Computed values

YAc(CN2)3 in R3 by r2SCAN shifted to the HSE06 gap → real part of the refractive index at 589 nm with the electric field perpendicular to c 1.73, RI at 589 nm (along c) 2.24
CsPaH2Cl8 in P-1, No. 2 by r2SCAN+rVV10 → E_above_hull 8 meV/atom, cohesion energy 3.65 eV atom⁻¹, crystallographic density D_x 3.36 g/cm^3, ΔH_f (incl. SOC) -1.757 eV atom⁻¹
ScNbAs in Pnma, No. 62 by DFT-r2SCAN → average partial charge on scandium by Bader partitioning 1.46 e, average partial charge on niobium by Bader partitioning 0.25 e, average partial charge on arsenic by Bader partitioning -1.71 e
Sc3IrAg2 in Cmmm by DFT-r2SCAN → volume per atom 19 Å^3/atom